| crystal | space group | case | functional | remark | result |
|---|---|---|---|---|---|
| purple gold (AuAl₂) | - | - | LDA | - | density of states within about 0.2 eV of the Fermi energy 0.300 states/eV per atom; average Fermi velocity 10.98 10⁵ m/s |
| Sn₃Te₄ | #166 | +1.5% equibiaxial strain in (0001) | optB88-vdW | - | density of states within about 0.2 eV of the Fermi energy 0.256 states/eV per atom |
| Mo₇Cu | #139 | in the unit cell of V₇Cu | r2SCAN | - | density of states within about 0.2 eV of the Fermi energy 0.776 states/eV per atom |
| WCr₄Mo₂ | #166 | - | SG4 | - | density of states within about 0.2 eV of the Fermi energy 0.672 states/eV per atom |
| Y₅C | #166 | uniaxial strain ε = -1.2% along [11̄00] | r2SCAN | - | density of states within about 0.2 eV of the Fermi energy 1.105 states/eV per atom; strain-induced change in total energy 1.048 meV per atom; uniaxial stress (+ tensile, − compressive) -0.968 GPa |
| WCo₂Al₃ | #123 | - | PBEsol | - | density of states within about 0.2 eV of the Fermi energy 0.553 states/eV per atom; Voigt–Reuss–Hill shear modulus 88.73 GPa; Young's modulus (Voigt–Reuss–Hill average) 231.3 GPa; single-crystal elastic constant C11 378.6 GPa; single-crystal elastic constant C12 74.33 GPa; single-crystal elastic constant C13 168.2 GPa |
| Co₄Pt₃Ni | #71 | - | PBEsol | - | density of states within about 0.2 eV of the Fermi energy 1.109 states/eV per atom; spin polarization near the Fermi level -59.84 %; highest spin moment of any atom 1.813 Bohr magnetons |
| NiAu₃ | #139 | - | r2SCAN | doubtful: the average over energy may be far from the value at the Fermi level itself, and can even change the other way | density of states within about 0.2 eV of the Fermi energy 0.550 states/eV per atom |
| Ni₄Co₂AuIn₃ | #6 | +1.5% equibiaxial strain in (001) | vdW-DF-cx | - | density of states within about 0.2 eV of the Fermi energy 1.149 states/eV per atom; spin polarization near the Fermi level -54.60 %; highest spin moment of any atom 1.792 Bohr magnetons |
| Co2Pt7 | P-31m | - | PBEsol+SOC | - | density of states within about 0.2 eV of the Fermi energy 1.163 states/eV per atom; highest spin moment of any atom 1.988 Bohr magnetons; maximum absolute local orbital moment 0.108 Bohr magnetons |
| MnFe₂PdCo₂ | #99 | - | PBEsol | doubtful: it relaxed to a cell whose proportions differ from the given one's by over 8% | density of states within about 0.2 eV of the Fermi energy 0.641 states/eV per atom; spin polarization near the Fermi level -26.04 %; Voigt–Reuss–Hill shear modulus 84.75 GPa; Young's modulus (Voigt–Reuss–Hill average) 222.0 GPa; single-crystal elastic constant C11 293.7 GPa; single-crystal elastic constant C12 105.3 GPa |
| LiFeP | #129 | 1.5 GPa | BLYP | - | density of states within about 0.2 eV of the Fermi energy 0.490 states/eV per atom |
| LiBa₂RuO₆ | #139 | in the unit cell of LiSr₂RuO₆ | HSE06 | - | density of states within about 0.2 eV of the Fermi energy 0.413 states/eV per atom |
| Mn₂Fe₃Co₂ | #8 | strained +3.6% in shear between [010] and [001] | PBEsol | - | density of states within about 0.2 eV of the Fermi energy 1.504 states/eV per atom; spin polarization near the Fermi level 13.23 %; highest spin moment of any atom 2.259 Bohr magnetons; strain-induced change in total energy 3.615 meV per atom; shear stress τ 2.977 GPa |
| In2N | P63mc | on the lattice of Sc2N | OFR2 | - | density of states within about 0.2 eV of the Fermi energy 0.238 states/eV per atom |
| NdNiAl₂ | #63 | - | BEEF-vdW | - | density of states within about 0.2 eV of the Fermi energy 1.103 states/eV per atom; spin polarization near the Fermi level 48.79 %; highest spin moment of any atom 3.219 Bohr magnetons |